[r2SCAN+rVV10] niobium dioxide bromide (NbO2Br) (Pbcm): net magnetic moment = 0.00 μB/atom
[PBE] B2 ScPt (Pm-3m): net magnetic moment = 0.00 μB/atom